Computed values

Crystal, System, Method, C–O distance for the 3 nearest O atoms among the neighbors of C and of its initial site [Å], Longitudinal force constant between C and each of the 3 nearest O atoms neighboring it or its starting site [eV/Å²], d(C–O) for the 4th–6th nearest O atoms among those neighbouring C or its original site [Å], Radial force constant for the 4th to 6th shortest C–O contacts (counting O atoms neighbouring C or its unrelaxed site) [eV/Å²]
periclase (magnesium oxide), "carbon-on-magnesium substitution (C_Mg), charge +2, C relaxed off the site", HSE06 hybrid DFT, 1.29, 34.6, 2.84, -1.4